Within PET-MAD-S 1.6 (machine-learned potential), InCu3Ag2 (space group P-62m) is found to have an elastic constant C44 of 35.33 GPa, a Poisson's ratio (Hill average) of 0.361, a longitudinal speed of sound in a polycrystal of 3.930 km/s, a transverse speed of sound in a polycrystal of 1.832 km/s and an elastic Debye temperature of 248.0 K. ScNaO2 (space group R-3m) (at a pressure of 12 GPa) was studied in DFT-r2SCAN (remark: without LO-TO splitting), where its top optical phonon equals 778 cm-1. Ag4TiY (space group Cmmm) was studied in optB88-vdW, where its calculated band gap equals 0.0 eV. Cu3AlCo6W2 (space group I4mm) was studied in DFT-PBEsol, where its calculated band gap equals 0.0 eV.